First-principles data

a 4H-SiC channel with a La₀.₈Ti₀.₂O₁.₆ dielectric was studied in dielectric-dependent PBE0 (remark: a learned potential made the glass), where its theoretical electronic band gap of the insulating layer equals 5.455 eV.
the Tb(0001)/K₂PtCl₄(111) interface was studied in r²SCAN+rVV10 (remark: this method failed a lab check: work of separation), where its work of interfacial separation equals 2.45 J/m².
Fd-3m La2Zr2O7(110) on F-43m ScAuSn(110) was studied in r²SCAN+rVV10 with HSE06 band edges, where its VBO (La₂Zr₂O₇ − ScAuSn) equals -4.28 eV and its CBO (La₂Zr₂O₇ − ScAuSn) equals 1.11 eV.
Within r²SCAN with HSE06 band edges, YCo5 on AlN(0001) (remark: this method failed its lab check) is found to have an n-type Schottky barrier of 2.67 eV and a p-type Schottky barrier of 2.93 eV.
the Gd₂Sn₂O₇(110)/ErNiSb(110) interface was studied in r²SCAN+rVV10, where its work of interfacial separation equals 1.83 J/m², its d_min (film–substrate) equals 2.10 Å and its interfacial dipole energy equals -0.30 eV.
Within DFT (r2SCAN), a Pt₂Si contact to Si(001), with segregated C is found to have an energy per unit interface area of 0.83 J/m².
Within HSE06 + SOC, InAs₁₋ₓPₓ (x = 0.9375)/InAs₁₋ₓPₓ (x = 0.375), pseudomorphic on InP(001) is found to have a CBO (InAs₀.₆₂₅P₀.₃₇₅ − InAs₀.₀₆₂₅P₀.₉₃₇₅) of -0.265 eV, a VBO (InAs₀.₀₆₂₅P₀.₉₃₇₅ − InAs₀.₆₂₅P₀.₃₇₅) of -0.347 eV, a theoretical Eg(InAs₀.₀₆₂₅P₀.₉₃₇₅) of 1.309 eV and a theoretical Eg(InAs₀.₆₂₅P₀.₃₇₅) of 0.697 eV.
Cu(001) on TaSi₂(101̄1) was studied in r²SCAN+rVV10, where its work of separation (WoS) equals 3.43 J/m², its adhesion work (no more than twice the surface energy of the metal) equals 3.43 J/m², its wetting angle equals 46 deg and its interface distance d_int equals 1.34 Å.
RuAl(110) on Al-ended V₂AlC(0001) was studied in r²SCAN+rVV10 (remark: this method failed its lab check), where its work of separation (WoS) equals 4.09 J/m², its adhesion work (no more than twice the surface energy of the metal) equals 4.09 J/m² and its wetting angle equals 59 deg.
an ErSb contact to InGaP₂(110) was studied in r²SCAN with HSE06 band edges (remark: this method failed a lab check: a barrier's change between two contacts on one III–V crystal; this method failed a lab check: a barrier's change between two nitrides or other such compounds on Si or Ge; 4f levels left out), where its n-type Schottky barrier equals 0.80 eV and its p-type Schottky barrier equals 0.93 eV.
SiO₂(001) [I4̄2d] covered by Co₂FeSi(111) was studied in r²SCAN+rVV10 with HSE06 band edges (remark: this method failed a lab check: a barrier's change between two metals on one substrate), where its n-type Schottky barrier equals 3.33 eV and its p-type Schottky barrier equals 4.50 eV.
Pna21 ZnSiN2(010) on Pnna GeAsSe(001) was studied in r²SCAN+rVV10 with HSE06 band edges, where its VBO (ZnSiN₂ − GeAsSe) equals -0.23 eV and its CBO (ZnSiN₂ − GeAsSe) equals 2.37 eV.
Pt(111) on BaO-ended BaSnO₃(001) was studied in r²SCAN+rVV10 with HSE06 band edges, where its n-type Schottky barrier equals 0.66 eV.
Within DFT (r2SCAN), ScPd3 on ZnS(110) is found to have an energy per unit interface area of 0.13 J/m².
Within r²SCAN+rVV10 with HSE06 band edges, I4/mmm Sr3Ti2O7(001) on C2/c Ta2O5(110) is found to have a VBO (Sr₃Ti₂O₇ − Ta₂O₅) of -0.10 eV and a CBO (Sr₃Ti₂O₇ − Ta₂O₅) of -1.33 eV.
Within HSE06 + SOC, ZnS₁₋ₓSeₓ (x = 0.8125)/Ge, pseudomorphic on GaAs(110) (remark: this method failed a lab check: barrier for electrons) is found to have a CBO (Ge − ZnS₀.₁₈₇₅Se₀.₈₁₂₅) of -0.026 eV.
Within r²SCAN with HSE06 band edges, MoN on β-Ga2O3(001) (remark: this method failed its lab check) is found to have an n-type Schottky barrier of 0.46 eV and a p-type Schottky barrier of 3.72 eV.
Within r²SCAN+rVV10, the BaHCl(001)/BaO(100) interface is found to have a work of interfacial separation of 0.26 J/m², a d_min (film–substrate) of 3.27 Å and an interfacial dipole energy of 0.38 eV.
Ni(111) on Si-ended La₂SiO₅(010) was studied in r²SCAN+rVV10, where its interface distance d_int equals 1.90 Å.
Within r²SCAN+rVV10, the hexagonal MoTe₂(0001)/CuAlS₂(101) interface is found to have a work of interfacial separation of 0.27 J/m², a d_min (film–substrate) of 2.64 Å and an interfacial dipole energy of -0.44 eV.
Within r²SCAN+rVV10, the PtGe(101)/rhombohedral Al₂O₃(011̄2) interface (remark: this method failed a lab check: work of separation) is found to have a work of interfacial separation of 1.08 J/m².
Within DFT (r2SCAN), Er3Si5 on Si(110), with segregated Pt is found to have an energy per unit interface area of -0.23 J/m².
the SrGa₄(101)/MgAg(111) interface was studied in r²SCAN+rVV10, where its work of interfacial separation equals 1.71 J/m², its d_min (film–substrate) equals 2.57 Å and its contact potential equals 0.61 eV.
a Mg₂Au contact to 4H-SiC(0001) was studied in DFT (r2SCAN), where its energy per unit interface area equals 1.65 J/m².